PBEsol ΔSCF on r²SCAN+rVV10 geometries run on bare C54-TiSi2(001), surface Ti atom (bonded to 8 Si, and to O of the adsorbate; level with the adsorbate-free surface's top heavy atom; one of 2 alike) beside intact adsorbed EtCOOH, coverage 0.64 per nm² (remark: its lab check passed, but had no case like this; the thin slab distorts; the surface is metastable, as it has a lower form; its calibration, in a metal, may not carry over; a bond of the surface opens) finished: Ti 2p3/2 BE (vs. E_F, one-point calibration to experiment) = 453.88 eV
r²SCAN ΔSCF on r²SCAN+rVV10 geometries run on pristine TiN (100) facet, surface Ti atom (bonded to 5 N, and to C of the adsorbate; 0.2 Å above the adsorbate-free surface's top heavy atom) beside intact adsorbed tricarbonyl(1,3-cyclohexadiene)ruthenium, coverage 0.86 per nm² (remark: its lab check passed, but had no case like this; its calibration, in a metal, may not carry over) finished: Ti 2p3/2 BE (vs. E_F, one-point calibration to experiment) = 454.76 eV